DFT results

At the DFT-r2SCAN level, tetragonal AmTh4O10 (space group I4/mmm, #139) shows an americium site moment of 4.90 μB.
According to r2SCAN+rVV10, hexagonal MnY6Te2 (space group P-62m, #189) has a manganese site moment of 3.62 μB.
According to DFT-r2SCAN, Na2Cu2TiSe4 (space group C2/m) has a titanium site moment of 0.18 μB.
At the r2SCAN+rVV10 level, trigonal Pu3ICl7 (space group P3m1, #156) shows a plutonium site moment of 4.96 μB and an iodine site moment of -0.04 μB.
According to r2SCAN+U, Tl2CoNp3O12 (space group P-1) has a cobalt site moment of 2.88 μB.
At the DFT-r2SCAN level, ZnIrF6 (space group R-3) shows an iridium site moment of 0.52 μB and a fluorine site moment of 0.04 μB.
According to DFT-r2SCAN, cubic TaRuSr2O6 (space group Fm-3m, #225) has a ruthenium site moment of 0.61 μB and an oxygen site moment of 0.04 μB.
According to DFT-r2SCAN, Y2NiRu (space group Fm-3m) has an yttrium site moment of -0.06 μB, a nickel site moment of 0.51 μB and a ruthenium site moment of 0.22 μB.
According to DFT-r2SCAN, orthorhombic Zr2Sc7 (space group Cmcm, #63) has a zirconium site moment of 0.17 μB.
According to DFT-r2SCAN, V2MoCr3 (space group Cmmm) has a vanadium site moment of -1.09 μB and a molybdenum site moment of -0.65 μB.
At the r2SCAN+U level, trigonal CoMgPbF6 (space group P-31c, #163) shows a cobalt site moment of 2.65 μB.
At the DFT-r2SCAN level, monoclinic Pd6Ni2Cr (space group C2/m, #12) shows a chromium site moment of 3.14 μB and a nickel site moment of -1.09 μB.
According to r2SCAN+U, Ce3AmV4O16 (space group P-4m2) has an americium site moment of 5.57 μB.
According to r2SCAN+rVV10, Li2Pb2NpO6 (space group P-3) has a neptunium site moment of 1.03 μB and an oxygen site moment of -0.04 μB.
At the DFT-r2SCAN level, tetragonal Mn5MoV4 (space group P4/mmm, #123) shows a molybdenum site moment of -0.89 μB.
According to DFT-r2SCAN, HfTi2Pd2 (space group I4/mmm) has a hafnium site moment of 0.19 μB.